polar orthorhombic (Pca21) Hf0.5Zr0.5O2 with Sr on 3.12% of the cation sites and compensating vacancies on 1.56% of the O sites, (001) film at -3% biaxial strain, one quasi-random Zr16Hf15SrO63 cell, single domain, axis 1 the long one and 3 along the polarization as counted from fluorite by PBEsol (remark: not checked against measurements) => piezoelectric stress constant e31 -0.45 C m⁻², piezoelectric stress constant e32 -1.89 C m⁻², piezoelectric stress constant e15 0.04 C m⁻², piezoelectric stress constant e24 0.83 C m⁻²